Crystal & Symmetry & System & Functional & Work function [eV] \\
\hline
Hf5Co4Pd & P4/mmm & (101) surface, 9.2 Å film & DFT (LDA) & 4.37 \\
Ir2 Sn3(110) surface & C2/c, monoclinic & film 10.3 angstroms in thickness & DFT (PBEsol) & 4.49 \\